Calculated properties

Task: estimate the HSE06 result for Nb₅WCo₄ [#123].
Answer: lowest Γ-point phonon frequency excluding acoustic modes (imaginary reported as negative) 32.94 cm^-1

Q: What does PBEsol give for ScRe5 [C2/m]?
A: The lowest Γ-point phonon frequency excluding acoustic modes (imaginary reported as negative) is 68.24 cm^-1.

Task: estimate the SevenNet-l3i5 (machine-learned potential) result for TiNi₆Zn [#187].
Answer: lowest Γ-point phonon frequency excluding acoustic modes (imaginary reported as negative) 122.1 cm^-1

Q: What does r2SCAN+D3(BJ) give for C₈H₉NSe [#2] (at 1.5 GPa)?
A: The lowest Γ-point phonon frequency excluding acoustic modes (imaginary reported as negative) is 60.50 cm^-1.

Q: What does PET-OMat-S+D3(BJ) (machine-learned potential) give for Zr2Sn2S5Se3 [P3m1]?
A: The lowest Γ-point phonon frequency excluding acoustic modes (imaginary reported as negative) is 15.96 cm^-1.

Task: estimate the r2SCAN+D3(BJ) result for C6H12N2S4 [P-1] (at 4 GPa).
Answer: lowest Γ-point phonon frequency excluding acoustic modes (imaginary reported as negative) 95.82 cm^-1

Task: estimate the PBEsol result for Fr₃RbBrCl₃ [#38].
Answer: lowest Γ-point phonon frequency excluding acoustic modes (imaginary reported as negative) 23.08 cm^-1, ε∞ (isotropic average) 2.617, strong-absorption onset (α = 10 μm⁻¹) 5.237 eV, R at 589 nm 7.273 %, real part of the complex refractive index at 589 nm 1.739 and imaginary refractive index (589 nm) 0.000

Task: estimate the HSE06 result for IrNi [#141].
Answer: lowest Γ-point phonon frequency excluding acoustic modes (imaginary reported as negative) 141.2 cm^-1

Q: What does PBEsol give for Al₆NAs₅ [#146]?
A: The lowest Γ-point phonon frequency excluding acoustic modes (imaginary reported as negative) is 73.39 cm^-1.

Q: What does PET-OMat-S (machine-learned potential) give for MoCr₈ [#139]?
A: The lowest Γ-point phonon frequency excluding acoustic modes (imaginary reported as negative) is 157.9 cm^-1.

Task: estimate the PET-OMAD-S (machine-learned potential) result for Pb₃SnS₃Se [#160].
Answer: lowest Γ-point phonon frequency excluding acoustic modes (imaginary reported as negative) 34.27 cm^-1

Q: What does PET-OMat-S (machine-learned potential) give for Y₈C₂BiPb₃ [#38]?
A: The lowest Γ-point phonon frequency excluding acoustic modes (imaginary reported as negative) is 62.03 cm^-1.

Task: estimate the PBEsol result for Fe₃Ni₄Si [#139].
Answer: lowest Γ-point phonon frequency excluding acoustic modes (imaginary reported as negative) 142.8 cm^-1

Task: estimate the PET-OMat-S (machine-learned potential) result for Mn₂CoSn₃ [#65].
Answer: lowest Γ-point phonon frequency excluding acoustic modes (imaginary reported as negative) 90.44 cm^-1

Q: What does LDA give for Pt₄Co₄Al [#139]?
A: The lowest Γ-point phonon frequency excluding acoustic modes (imaginary reported as negative) is 97.56 cm^-1.

Q: What does PET-OMat-S (machine-learned potential) give for RhAu₈ [#139]?
A: The lowest Γ-point phonon frequency excluding acoustic modes (imaginary reported as negative) is 63.66 cm^-1.

Task: estimate the rev-vdW-DF2 result for LiH₃NCl [#4].
Answer: lowest Γ-point phonon frequency excluding acoustic modes (imaginary reported as negative) 65.47 cm^-1

Q: What does SevenNet-l3i5 (machine-learned potential) give for VNi₂Ge [#11]?
A: The lowest Γ-point phonon frequency excluding acoustic modes (imaginary reported as negative) is 58.86 cm^-1.

Q: What does MACE-MPA-0 (machine-learned potential) give for TaWRhNi₅ [#38]?
A: The lowest Γ-point phonon frequency excluding acoustic modes (imaginary reported as negative) is 76.31 cm^-1.

Q: What does PBEsol give for Ga₂Al₂B₃N₇ [#44]?
A: The lowest Γ-point phonon frequency excluding acoustic modes (imaginary reported as negative) is 117.9 cm^-1, the ε∞ (isotropic average) is 5.119 and the static refractive index n(0) averaged over directions is 2.263.

Task: estimate the r2SCAN result for Ir₂CdGa [#225].
Answer: lowest Γ-point phonon frequency excluding acoustic modes (imaginary reported as negative) 125.3 cm^-1

Task: estimate the MACE-MPA-0 (machine-learned potential) result for ZnCu2SiTe3S [Pc].
Answer: lowest Γ-point phonon frequency excluding acoustic modes (imaginary reported as negative) 45.07 cm^-1

Task: estimate the PBEsol+U result for thortveitite-type Mn₂V₂O₇ (-2.4% isotropic strain within the (001) plane).
Answer: lowest Γ-point phonon frequency excluding acoustic modes (imaginary reported as negative) 100.3 cm^-1

Q: What does PBEsol give for Pt₃Se₄ [#12]?
A: The lowest Γ-point phonon frequency excluding acoustic modes (imaginary reported as negative) is 72.34 cm^-1.

Q: What does r2SCAN give for TaO₂ [#88] (shear strain of +3% between the [110] and [001] directions)?
A: The lowest Γ-point phonon frequency excluding acoustic modes (imaginary reported as negative) is 54.57 cm^-1.

Q: What does PBEsol give for MoCr₄Zn [#216]?
A: The lowest Γ-point phonon frequency excluding acoustic modes (imaginary reported as negative) is 178.0 cm^-1.

Q: What does MACE-MPA-0 (machine-learned potential) give for ZnPb₄S₅ [#166]?
A: The lowest Γ-point phonon frequency excluding acoustic modes (imaginary reported as negative) is -47.50 cm^-1.

Task: estimate the r2SCAN+D3(BJ) result for Si₂H₂Cl₄ [#14] (at 2 GPa).
Answer: lowest Γ-point phonon frequency excluding acoustic modes (imaginary reported as negative) 46.57 cm^-1

Task: estimate the PET-OMAD-S (machine-learned potential) result for L12 YPd₃.
Answer: lowest Γ-point phonon frequency excluding acoustic modes (imaginary reported as negative) 126.5 cm^-1

Task: estimate the PBEsol result for Y₂ScAlO₆ [#148] (+1.6% axial strain in the [0001] direction).
Answer: lowest Γ-point phonon frequency excluding acoustic modes (imaginary reported as negative) 119.2 cm^-1, ε∞ (isotropic average) 4.478, static refractive index n(0) averaged over directions 2.116 and optical birefringence (extraordinary minus ordinary) -0.130

Q: What does MACE-MPA-0 (machine-learned potential) give for Ta7Si [I4/mmm]?
A: The lowest Γ-point phonon frequency excluding acoustic modes (imaginary reported as negative) is 53.39 cm^-1.

Task: estimate the EAM (force field) result for PdCo₄Ag [#216].
Answer: lowest Γ-point phonon frequency excluding acoustic modes (imaginary reported as negative) 50.80 cm^-1